First-principles data

Crystal & Space group & Case & Theory & Result \\
\hline
ZrTi$_{2}$Cr$_{2}$N$_{5}$ & R3m, No. 160 & - & PBE & magnetization M 0.43 μB per atom \\
Cd$_{4}$Hg$_{2}$SSe$_{5}$ & P3m1, No. 156 & uniaxially strained by +1% along [0001], zero transverse strain & LDA & computed VBM–CBM gap 0.00 eV \\
TiVGe$_{2}$Si$_{2}$ & F222, No. 22 & +1.12% shear, axes [001] and [100] & PBEsol & electronic density of states near the Fermi level (within about 0.2 eV) 0.354 states/eV per atom; strain energy 0.647 meV atom⁻¹; τ 1.301 GPa \\
Ba$_{3}$HfTi$_{2}$O$_{9}$ & Amm2, No. 38 & uniaxially strained by +2% along [001], zero transverse strain & MACE-MPA-0 (machine-learned potential) & strain energy 2.889 meV atom⁻¹; σ (uniaxial, tension positive) 3.197 GPa \\